Simulation summary

compound, system, functional, remark, "binding energy of occupied level 20 (counted from the highest, with levels of like energy grouped) [eV]"
gaseous Zn(NEtMe)2, name: bis(ethylmethylamido)zinc, G0W0@ωB97X-D3(BJ)//ωB97X-D3(BJ), not checked against measurements, 27.0